formula & symmetry & theory & result \\
\hline
Cs₄Mg₃Br₄Cl₆ & I4/mmm, #139 & Boltzmann equation in r2SCAN & relative coherence contribution to the lattice thermal conductivity at room temperature (BTE, r2SCAN) 19.82 %; r2SCAN Boltzmann-transport lattice thermal conductivity anisotropy (highest/lowest direction) at room temperature 2.87; smallest principal value of the lattice thermal conductivity tensor at room temperature from the Boltzmann transport equation with r²SCAN 0.51 W/m-K; mean phonon Γ/ω at room temperature (r2SCAN BTE) 6.20 %; average lattice thermal conductivity at room temperature (r2SCAN) 1.13 W/m-K \\
CaYOs₄ & P6₃mc, #186 & GGA-PBEsol & cell volume per atom 17.4 Å³ per atom \\